Calculated properties

MoO2Cl2 adsorbed on a full inhibitor layer of (dimethylamino)trimethylsilane (bound by SiMe3(NMe2) → SiC3H9* + C2H6N*; 1.1 per nm²) on Mo(110) with a (2×1) overlayer of 0.5 ML O in threefold hollow sites (lateral cell area 1.82 nm², under 10 Pa of gas) was studied in transition-state theory on rev-vdW-DF2//r2SCAN+rVV10 (remark: not checked against measurements; the inhibitors move aside, over an unknown barrier; with estimated vibrations), where its log10 of the equilibrium fractional coverage by the intact molecule, ignoring reactions (400 °C) equals 0.0.
Within r2SCAN+rVV10, the reaction Hf(NMe2)4 → C8H23HfN4* + H* (by C-H scission; Hf(NMe2)4 = tetrakis(dimethylamido)hafnium) at a full inhibitor layer of CF3C2H4SH (bound by CF3C2H4SH → C3H4SF3* + ½ H2; 6.1 per nm²), less one molecule per cell, on bare W(110) (1.48 nm² cell) (remark: the reference layer relaxed to a lower form) is found to have a Bader charge of the reacting W atom at the transition state of 0.16 e, a Bader charge of the reacting C atom at the transition state of 0.56 e and a Bader charge of the reacting H atom at the transition state of -0.27 e.
Within transition-state theory on ωB97M-V//r2SCAN+rVV10, the reaction [C6H6N]* + HfCl4 → Cl* + [C6H6N]HfCl3 at a full inhibitor layer of aniline (bound by aniline + OH* → C6H6N* + H2O; 4.2 per nm²), less one molecule per cell, on amorphous HfO2 with 6.7 OH per nm² (1.19 nm² cell, gas at 10 Pa) (remark: not checked against measurements; from a constrained structure, not a true saddle; one patch of a glass that a learned potential made; the products lie above the transition state; with estimated vibrations) is found to have a log10 of the net rate per site in s⁻¹, ignoring competing reactions (150 °C) of 3.3, a log10 of the net rate per site in s⁻¹, ignoring competing reactions (250 °C) of 2.7 and a log10 of the net rate per site in s⁻¹, ignoring competing reactions (350 °C) of 2.1.
The reaction Hf(NMe2)4 → C8H23HfN4* + H* (by C-H scission; Hf(NMe2)4 = tetrakis(dimethylamido)hafnium) at a full inhibitor layer of isopropanol (bound by iPrOH → C3H7O* + ½ H2; 3.4 per nm²) on clean Cu(111) surface (1.48 nm² surface unit cell) was studied in r2SCAN+rVV10, where its reacting C-H distance at the transition state equals 2.00 Å, its reacting H-Cu distance at the transition state equals 1.67 Å and its reacting C-Cu distance at the transition state equals 2.74 Å.
Bis(ethylcyclopentadienyl)ruthenium adsorbed on a full inhibitor layer of 1,2-ethanedithiol (bound by ethanedithiol + NH2* → C2H5S2* + NH3; 3.4 per nm²) on a-Si$_3$N$_4$ with an areal density of 4.3 per nm² for NH$_2$ and 4.3 per nm² for NH (1.16 nm² surface unit cell) was studied in ωB97M-V//r2SCAN+rVV10 (remark: not checked against measurements; crowded by its periodic images; one patch of a glass that a learned potential made; the reference layer relaxed to a lower form; the slab has a lower form), where its molecular adsorption energy (negative if bound) equals -0.89 eV.
Within transition-state theory on rev-vdW-DF2//r2SCAN+rVV10, RuO4 adsorbed on 4H-SiC(0001) with 1 ML of H (one atop each surface Si) (lateral cell area 0.98 nm², under 10 Pa of gas) (remark: not checked against measurements; on the hexagonally stacked one of this polytype's two terraces) is found to have a log10 of the equilibrium fractional coverage by the intact molecule, ignoring reactions (250 °C) of -9.3.
The reaction Ru(EtCp)2 → Ru(EtCp)* + EtCp* (Ru(EtCp)2 = bis(ethylcyclopentadienyl)ruthenium) on bare (100) face of TiC (1.21 nm² surface unit cell) was studied in r2SCAN+rVV10 (remark: this method missed its lab check on barriers; a structure isn't fully relaxed; crowded by its periodic images), where its activation barrier (from the adsorbed state) equals 2.20 eV and its transition-state energy (relative to the separated reactants) equals 1.21 eV.
Within r2SCAN+rVV10, the reaction Ru(PhEt)(Et-chd) → Ru(PhEt)* + Et-chd (Ru(PhEt)(Et-chd) = (1-ethyl-1,4-cyclohexadiene)(ethylbenzene)ruthenium) on Cl/Si(100)-(2×1) at one Cl per dimer atom (1.18 nm² surface unit cell) (remark: this method missed its lab check on barriers; a lower path may exist; a spin crossing wasn't calculated; an electron probably moves on adsorption; crowded by its periodic images) is found to have an activation barrier (from the adsorbed state) of 1.86 eV.